First-principles data

## Si(110), with one H on each top Si atom, surface Si atom (bonded to 3 Si, and to Cl of the adsorbate; 2.1 Å below the adsorbate-free surface's top heavy atom) beside reacted ClF3 (split into Cl (on Si) and 3 × F (on Si)), coverage 0.80 per nm²
r2SCAN on r2SCAN+rVV10 geometries results
remark: other products may be lower
Bader effective charge of silicon in the ground state: 0.47 e
q_Bader(Si) with the core hole (hole charge included): -0.65 e

## non-crystalline HfO2 carrying 6.7 fluorine atoms per nm² of surface, Si atom (bonded to 3 C and Cl) of intact adsorbed SiMe3Cl, areal coverage of 0.84 per square nanometer
r2SCAN on r2SCAN+rVV10 geometries results
remark: one small patch, and a learned potential made the glass; the surface is metastable, as it has a lower form
Bader effective charge of silicon in the ground state: 2.79 e
q_Bader(Si) with the core hole (hole charge included): 1.86 e
change in adsorbate Bader electron population from the ground state to the core-hole state (overestimates electron transfer): 0.08

## SiO2 (amorphous, Si-CH3 coverage 4.1 nm⁻²), surface Si atom (bonded to 3 O, and to O of the adsorbate; 1.5 Å below the adsorbate-free surface's top heavy atom) beside reacted NO (turned into CH3NO (with CH3 from the slab, on Si)), areal coverage of 0.69 per square nanometer
r2SCAN on r2SCAN+rVV10 geometries results
remark: one small patch, and a learned potential made the glass; other products may be lower
Bader effective charge of silicon in the ground state: 3.20 e
q_Bader(Si) with the core hole (hole charge included): 3.43 e

## TiN(001)/a-SiO2/TiN(001) stack with 1.7 extra O atoms per nm², Si atom (bonded to 3 O at 1.62 to 1.68 Å and 1 Si at 2.46 Å; 1.4 Å from the defect's centre; 3.5 Å into the amorphous SiO2 from the electrode's outer plane) at an O vacancy (3.9 Å into the amorphous SiO2 from the electrode's outer plane) in a stack
DFT (r2SCAN) results
remark: one small model of the interface
Bader atomic charge QB(Si) in the electronic ground state: 2.57 e
increase in electron population on the core-hole atom from states within about 1 eV of the Fermi energy: 0.03

## bare β-Si3N4(10-10), surface Si atom (bonded to 3 N, and to O of the adsorbate; 0.4 Å above the adsorbate-free surface's top heavy atom; one of 2 alike) beside intact adsorbed O3, coverage 0.76 per nm²
r2SCAN on r2SCAN+rVV10 geometries results
remark: a bond of the surface opens
Bader effective charge of silicon in the ground state: 3.10 e
q_Bader(Si) with the core hole (hole charge included): 3.12 e
spread of the Si 2p3/2 initial-state shifts across like atoms (highest minus lowest): 0.11 eV

## 4H-SiC [P63mc], Mg on Si's site next to O on C's site, 4H polytype, charge 0, on the Si site with 4 C at 1.88 to 1.89 Å and the C site with 4 Si at 1.88 to 1.90 Å
DFT (r2SCAN) results
average Bader charge of 3 Si atoms 2.4 Å from the defect center: 2.77 e
average Bader charge of 3 C atoms 2.6 Å from the defect center: -2.76 e
average Bader charge of 4 C atoms 3.2 Å from the defect center: -2.73 e
average Bader charge of 2 C atoms 3.6 Å from the defect center: -2.74 e
average Bader charge of 2 C atoms 3.8 Å from the defect center: -2.74 e
QTAIM charge of a single Si atom 4.0 Å away from the defect centre: 2.75 e

## clean (100)-oriented TiN surface, Si atom (in SiH3; bonded to 3 H, and to 2 Ti of the surface) of the adsorbed product of the step Si2H6 → SiH3* + SiH3*, areal coverage of 0.86 per square nanometer
r2SCAN on r2SCAN+rVV10 geometries results
remark: the product may have lower forms
Bader effective charge of silicon in the ground state: 1.48 e
q_Bader(Si) with the core hole (hole charge included): 0.89 e
change in adsorbate Bader electron population from the ground state to the core-hole state (overestimates electron transfer): 0.64

## clean W(110), Si atom (in SiH2; bonded to 2 H, and to 3 W of the surface) of reacted SiH3Cl (split into SiH3 (on W) and Cl (on W)), areal coverage of 0.88 per square nanometer
r2SCAN on r2SCAN+rVV10 geometries results
remark: other products may be lower
Bader effective charge of silicon in the ground state: 1.24 e
q_Bader(Si) with the core hole (hole charge included): 0.21 e
change in adsorbate Bader electron population from the ground state to the core-hole state (overestimates electron transfer): 1.40

## clean Pd(111), Si atom (bonded to 2 N and 2 C) of intact adsorbed SiMe2(NMe2)2, areal coverage of 0.95 per square nanometer
r2SCAN on r2SCAN+rVV10 geometries results
Bader effective charge of silicon in the ground state: 2.90 e
q_Bader(Si) with the core hole (hole charge included): 2.30 e
change in adsorbate Bader electron population from the ground state to the core-hole state (overestimates electron transfer): 0.50

## BN [F-43m], Si on B's site next to a vacancy of B, charge -2, atom: Si with 4 N at 1.61 to 1.74 Å, part of the defect
DFT (r2SCAN) results
ground-state partial charge on silicon from Bader analysis: 3.07 e

## bare monoclinic ZrO2(-111), Si atom (bonded to 4 H, and to O of the surface) of intact adsorbed SiH4, coverage 0.75 per nm²
r2SCAN on r2SCAN+rVV10 geometries results
remark: at best metastable, as a reacted form is lower
Bader effective charge of silicon in the ground state: 2.78 e
q_Bader(Si) with the core hole (hole charge included): 2.06 e
change in adsorbate Bader electron population from the ground state to the core-hole state (overestimates electron transfer): 0.40

## Si0.5Ge0.5(100)-(2×1) with the dangling bond of every dimer atom saturated by one Cl, surface Si atom (bonded to 2 Si and Ge, and to O of the adsorbate; 3.5 Å below the adsorbate-free surface's top heavy atom) beside reacted H2O2 (split into 2 × OH (on Si)), areal coverage of 0.82 per square nanometer
r2SCAN on r2SCAN+rVV10 geometries results
remark: one random arrangement of the alloy; other products may be lower
Bader effective charge of silicon in the ground state: 0.71 e
q_Bader(Si) with the core hole (hole charge included): -0.18 e

## clean Pt(111), Si atom (in ClH2Si; bonded to 2 H and Cl, and to Pt of the surface) of the adsorbed product of the step SiH2Cl2 → SiH2Cl* + Cl*, areal coverage of 0.94 per square nanometer
r2SCAN on r2SCAN+rVV10 geometries results
remark: the program warned about the relaxation's electronic state; the product may have lower forms
Bader effective charge of silicon in the ground state: 2.52 e
q_Bader(Si) with the core hole (hole charge included): 1.42 e
change in adsorbate Bader electron population from the ground state to the core-hole state (overestimates electron transfer): 1.22

## bare C54-TiSi2(001), surface Si atom (bonded to Si and 4 Ti, and to Ti of the adsorbate; level with the adsorbate-free surface's top heavy atom) beside reacted Ti(NEtMe)4 (split into C9H24N3Ti (on Si and Ti) and C3H8N (on Ti)), coverage 0.64 per nm²
r2SCAN on r2SCAN+rVV10 geometries results
remark: the thin slab distorts; the surface is metastable, as it has a lower form; other products may be lower
Bader effective charge of silicon in the ground state: -0.81 e
q_Bader(Si) with the core hole (hole charge included): -1.25 e

## intermetallic Mo3Al [Pm-3n, cubic], Si-on-Al substitution (Si(Al))
DFT (r2SCAN) results
net Bader charge of silicon: -0.65 e
local magnetic moment on Si: 0 Bohr magnetons
V_rel: -2.3 Å³
minimum Si-Mo distance: 2.75 Å

## HfB2 (hafnium diboride) [P6/mmm, hexagonal], Si diffusion via vacancies, substitutional on the Hf site, paired with V_Hf
DFT (r2SCAN) results
net atomic charge of Si from Bader analysis, lowest-energy state: 1.43 e
local magnetic moment on Si in the most stable configuration: 0 Bohr magnetons
relaxation volume Ω_rel of the lowest-energy state: -2.5 Å³
minimum Si-B distance in the ground state: 2.01 Å